{"compound": "m-hafnium oxide", "system": "C interstitial defect (C_i), net spin 0 μB at charge +4 and 1 μB at charge +3, in a metastable form at charge +3", "method": "DD-r2SCAN", "remark": "one charge is never the lowest (negative U); from an extrapolated curve; such values missed their lab check", "relaxation energy (charge +3, from the geometry of charge +4) [eV]": 1.13, "Huang Rhys factor (charge +3, from the geometry of charge +4)": 34}
{"compound": "silicon", "system": "C–O complex (C_i–O_i), net spin 1 μB at charge +1 and 0 μB at charge 0", "method": "HISS", "remark": "such values missed their lab check", "relaxation energy (charge +1, from the geometry of charge 0) [eV]": 0.13, "Huang Rhys factor (charge +1, from the geometry of charge 0)": 3.2, "effective phonon energy (charge +1, along the +1/0 configuration coordinate) [meV]": 40, "relaxation energy (charge 0, from the geometry of charge +1) [eV]": 0.14, "Huang Rhys factor (charge 0, from the geometry of charge +1)": 3.2, "effective phonon energy (charge 0, along the +1/0 configuration coordinate) [meV]": 43}
{"compound": "4H-silicon carbide", "space_group": "P63mc", "system": "Cl substitutional on C (Cl_C), on the hexagonal site of C, net spin 1 μB at charge 0 and 0 μB at charge -1", "method": "HSE06", "remark": "such values missed their lab check", "relaxation energy (charge 0, from the geometry of charge -1) [eV]": 0.55, "Huang Rhys factor (charge 0, from the geometry of charge -1)": 8.7, "effective phonon energy (charge 0, along the 0/-1 configuration coordinate) [meV]": 58, "relaxation energy (charge -1, from the geometry of charge 0) [eV]": 0.44, "Huang Rhys factor (charge -1, from the geometry of charge 0)": 6.7, "effective phonon energy (charge -1, along the 0/-1 configuration coordinate) [meV]": 60}
{"compound": "alpha-quartz SiO2", "space_group": "P3221", "system": "Os on Si's site, net spin 2 μB at charge -2 and 3 μB at charge -3", "method": "HSE06", "remark": "a lower electronic state was found; an unsure charge correction; such values missed their lab check", "relaxation energy (charge -2, from the geometry of charge -3) [eV]": 1.48, "Huang Rhys factor (charge -2, from the geometry of charge -3)": 47, "effective phonon energy (charge -2, along the -2/-3 configuration coordinate) [meV]": 26, "relaxation energy (charge -3, from the geometry of charge -2) [eV]": 1.53, "Huang Rhys factor (charge -3, from the geometry of charge -2)": 52, "effective phonon energy (charge -3, along the -2/-3 configuration coordinate) [meV]": 25}
{"compound": "β-Si3N4", "space_group": "P63/m", "system": "Pt on Si's site, net spin 0 μB at charge -2 and 1 μB at charge -3", "method": "HSE06", "remark": "the spin is unsure; such values missed their lab check", "relaxation energy (charge -2, from the geometry of charge -3) [eV]": 1.12, "Huang Rhys factor (charge -2, from the geometry of charge -3)": 35, "effective phonon energy (charge -2, along the -2/-3 configuration coordinate) [meV]": 27, "relaxation energy (charge -3, from the geometry of charge -2) [eV]": 1.20, "Huang Rhys factor (charge -3, from the geometry of charge -2)": 27, "effective phonon energy (charge -3, along the -2/-3 configuration coordinate) [meV]": 39}